Calculated properties

1. isolated Mn(ads) on biaxially strained Ir(111) (ε = −3%, compressive): RPBE (remark: the same calculation in r2SCAN+rVV10 missed its lab check on metal adatoms) adsorption energy relative to the free atom (negative = bound) -3.165 eV
2. vdW heterobilayer (top layer MgBr₂, bottom layer GaSe, parallel alignment, AbbA BcA stacking), stacking sequence read from the bottom up, capital letters denote anions, lattice-matched by strain: DFT-LDA (remark: not checked against measurements) interlayer gap Δz between the interfacial atomic planes 3.165 angstrom, change in electrostatic potential from the bottom vacuum to the top vacuum 123.3 mV, interlayer shear mode (SM) frequency for rigid layers 13.9 cm⁻¹, layer-breathing mode (LBM) frequency for rigid layers 28.4 cm⁻¹
3. gaseous SiCl3N(C(CH3)(NCH(CH3)2))(CH(CH3)2), at 10 Pa with 100 Pa N₂ as the bath gas: unimolecular rate theory on r²SCAN-D4//PBE0-D3(BJ) (remark: the same calculation in ωB97M-V missed its lab check on main-group rates; faster routes may be missing) log₁₀ of the overall single-step unimolecular decomposition rate (s⁻¹) at 400 °C -1.5
4. β-Si₃N₄(0001) with 6.0 Si-H and 6.0 NH per 100 Å², etch step (*N)2(*NH)SiH + HF(g) → (*N)(*NH)SiHF + *NH (HF breaking the Si-N back bond (to *N)), simulation box with 1.50 nm² in-plane area: HSE06-D3(BJ)//r²SCAN+rVV10 computed pre-reaction bandgap of the thin slab with surface states 4.91 eV, slab valence band maximum (VBM) including surface states, relative to vacuum, before reaction -5.74 eV, E_LUMO − E_vac of the slab before reaction -0.83 eV, computed band gap of the thin slab with adsorbed products, including surface states 4.94 eV
5. SiO₂(101) (α-cristobalite, 4.9 single silanols/nm²), gain peak (mostly the symmetric C-H stretch of CH2 bonded to C and Zn) in the infrared difference spectrum (after less before, reacting groups only, field normal to the surface, 20 cm-1 line width) of the step O-SiMe3* + ZnEt2 → O-ZnEt* + SiMe3Et (earlier: SiMe3(NMe2) binds at O-H and loses NMe2 as HNMe2), computational cell 1.6 nm² in area: r²SCAN+rVV10 (remark: not checked against measurements; the product may have lower forms) increase in IIR per cell, reported as one line of the same peak amplitude 6.9 km/mol
6. clean TiN(100), surface Ti atom (bonded to H and 5 N, and to Si of the adsorbate; 0.1 Å below the adsorbate-free surface's top heavy atom) beside the adsorbed product of the step SiH4 → SiH3* + H*, 0.86 nm⁻² coverage: r²SCAN ΔSCF on r²SCAN+rVV10 geometries (remark: its lab check passed, but had no case like this; the program warned about the relaxation's electronic state; its calibration, in a metal, may not carry over; the product may have lower forms) Ti 2p3/2 BE (vs. EF, one-point calibration to experiment) 454.88 eV
7. first transition state in the aqueous cleavage of the Si-Si bond of SiF3-Si(SiH3)(GeH3)2 (a cluster model of SiGe) by HF, 3 further explicit waters, etchant at 1 mol/L, associative path; at this point: Si-F forms and H transfer: B3LYP-D4/C-PCM Si–Si(leaving group) distance 2.321 angstrom, imaginary frequency magnitude 125 cm⁻¹, length of the forming Si–F bond 2.429 angstrom, angle θ between the incipient bond and the bond to the leaving group (LG) 79 degrees
8. diamond cubic silicon [Fd3̄m], complex of Ni in an interstitial position and Ga on a lattice site (Niᵢ–Ga_Si), overall spin moment 1 μB when the defect charge is 0, 0 μB when it is -1: HISS (remark: such values missed their lab check) Franck–Condon relaxation energy in charge state 0 after a vertical transition from charge state -1 0.13 eV, S (q = 0, from the q = -1 geometry) 6.4, effective harmonic phonon energy of the q = 0 potential energy curve in the 0/-1 configuration coordinate diagram 20 meV, Franck–Condon relaxation energy in charge state -1 after a vertical transition from charge state 0 0.13 eV, S (q = -1, from the q = 0 geometry) 6.2, effective harmonic phonon energy of the q = -1 potential energy curve in the 0/-1 configuration coordinate diagram 21 meV